How well do first-principles methods describe monoclinic WO3 (P21/c)?

Band gap: calculated: r²SCAN0, on the r²SCAN structure 3.91 eV; PBE 1.28 eV; RPBE 1.47 eV; LDA 1.18 eV; r²SCANh, on the r²SCAN structure 2.77 eV; PBE0 3.43 eV; r2SCAN 2.02 eV; CAM-B3LYP, on the r²SCAN structure 5.93 eV; BLYP 1.38 eV; r²SCAN with spin-orbit coupling, on the r²SCAN structure 1.96 eV; HSE06 2.90 eV; mBJ 2.10 eV; GW (G0W0@r²SCAN) 2.70 eV; QSGW with the vertex, on the r²SCAN structure 3.82 eV | measured: 2.7 eV; 2.71 eV (monoclinic I (γ-WO3), powder, quasi-cubic crystals, mixed {002}, {200}, {020} facets); 2.6 eV
Cohesive energy: calculated: diffusion Monte Carlo, on the r²SCAN structure 6.18 eV/atom; r²SCAN+rVV10 6.57 eV/atom; r2SCAN 6.44 eV/atom | measured: 2439.8 kJ/mol, or 6.3217 eV per atom (enthalpy of atomisation at 298.15 K)
Density: calculated: r²SCAN+U 7.21 g/cm³; r²SCAN+rVV10 7.5 g/cm³; r2SCAN 7.18 g/cm³; PBEsol 7.002 g/cm³; PBE 6.705 g/cm³; HSE06 7.001 g/cm³ | measured: 7.16 g/cm³